DFT results

orthorhombic Al1 Na1 P2 S6 in Fdd2, T = 600 K by r2SCAN meta-GGA => lattice thermal conductivity (a) 0.69 W/(m K), lattice thermal conductivity (b) 1.1 W/(m K), lattice thermal conductivity (c) 1.4 W/(m K)
TaMnCoGa in F-43m, at 600 K by r2SCAN meta-GGA => lattice thermal conductivity 9.5 W/(m K), isotopically pure lattice thermal conductivity 9.7 W/(m K), lattice thermal conductivity in 100 nm grains 7.0 W/(m K), lattice thermal diffusivity 3.0 mm²/s, isochoric heat capacity 3.16 MJ/(m³ K), heat capacity weighted anharmonic linewidth percent of frequency 0.81